Simulation summary

Compound & Symmetry & Method & Average distance from the Y site to its 5 nearest neighbors [Å] \\
\hline
YAlO3 & Cc & DFT-PBE & 2.270 \\
BiScYLaO₆ & Pm & DFT-PBEsol & 2.193 \\